formula, symmetry, system, functional, remark, result
Si3N4 on the polar planes of GaN, -, N atom (bonded to 3 Si at 1.69 to 2.08 Å; 2.3 Å from the defect's centre; 3.1 Å into the amorphous Si3N4 from the interface at the N face (000-1) of GaN) at interstitial H (charge -1; 1.0 Å into the amorphous Si3N4 from the interface at the N face (000-1) of GaN) in a stack, HSE06 ΔSCF, atoms' shifts narrowly missed their lab check; one small model of the interface, "E_B(N 1s, with defect) − E_B(N 1s, same atom without defect) -1.70 eV"
h-BN, P63/mmc, "N on B's site next to N on B's site, at the measured lattice, charge 0, atom: N with 3 B at 1.44 Å, 3.1 Å from the defect", HSE06 ΔSCF on r²SCAN geometries, such values missed their lab check, N 1s core-level shift relative to the perfect crystal -0.22 eV